DFT results

1. GeSb2Se2Te2 (R3m), neutral Li interstitial, 28-atom cell, from the pure elements: SevenNet-0 (machine-learned potential) (remark: doubtful: it includes the strain energy of another functional's geometry) defect formation enthalpy ΔHf -1.3 eV
2. 2H-CuGaO2 (P6_3/mmc, No. 194), point defect v_O^{0}, 32-atom cell, from the pure elements: SevenNet-l3i5 (machine-learned potential) defect formation enthalpy ΔHf 4.6 eV
3. tetragonal Hf1 O8 Ti1 Zr2 (I-42m, No. 121), point defect Ti_Zr^{0}, 24-atom cell, from the pure elements: PBE defect formation enthalpy ΔHf 1.5 eV
4. hexagonal Mo1 N2 Ti1 (P-6m2, No. 187), point defect v_Mo^{0}, 36-atom cell, from the pure elements: LDA defect formation enthalpy ΔHf 3.3 eV
5. rock-salt ZrN, point defect O_i^{0}, 32-atom cell, N-rich: PBE defect formation enthalpy ΔHf -0.1 eV
6. cubic In1 Sn3 (Pm-3m, No. 221), point defect C_i^{0}, 32-atom cell, In-rich: PET-OMAD-S (machine-learned potential) defect formation enthalpy ΔHf 3.1 eV
7. rhombohedral Mg1 Ni1 O2 (R-3m, No. 166), point defect v_Ni^{0}, 28-atom cell, from the pure elements: PBE defect formation enthalpy ΔHf 1.4 eV
8. orthorhombic ordered Zr0.25Ti0.75O2 (C222, No. 21), point defect v_O^{0} (site 2 of 3), 36-atom cell, from the pure elements: PBE defect formation enthalpy ΔHf 5.2 eV
9. half-Heusler YNiBi, point defect Bi_Y^{0}, 24-atom cell, from the pure elements: PBE (remark: doubtful: it includes the strain energy of another functional's geometry) defect formation enthalpy ΔHf 3.2 eV
10. Hf2ZrTi2N5 (C2/m), neutral Hf-on-Ti antisite, 30-atom cell, from the pure elements: RPBE (remark: doubtful: it includes the strain energy of another functional's geometry) defect formation enthalpy ΔHf 0.2 eV
11. orthorhombic ordered Sn0.75Si0.25O2 (Cmmm, No. 65), point defect v_O^{0} (next to 3 Sn), 24-atom cell, from the pure elements: PBE (remark: doubtful) defect formation enthalpy ΔHf 3.7 eV
12. beta-Si3N4, point defect v_N^{0} (site 1 of 2), 28-atom cell, Si-rich: PBE (remark: doubtful: it includes the strain energy of another functional's geometry) defect formation enthalpy ΔHf 3.6 eV
13. WCrS2Se2 (P3m1), neutral Cr-on-W antisite, 24-atom cell, from the pure elements: PBE+D3(BJ) defect formation enthalpy ΔHf 0.4 eV
14. WMo3Se2Te6 (P3m1), neutral Mo vacancy (site 1 of 3), 36-atom cell, from the pure elements: rev-vdW-DF2 (remark: doubtful: it includes the strain energy of another functional's geometry) defect formation enthalpy ΔHf 3.7 eV
15. trigonal Al1 Ga2 In3 N6 (P31m, No. 157), point defect v_N^{0} (next to 1 Ga and 3 In), 36-atom cell, from the pure elements: PBE (remark: doubtful: it includes the strain energy of another functional's geometry) defect formation enthalpy ΔHf 0.9 eV
16. orthorhombic O3 Ru1 Sr1 (Cmcm, No. 63), point defect v_O^{0} (5-fold site), 30-atom cell, from the pure elements: PBE defect formation enthalpy ΔHf 3.7 eV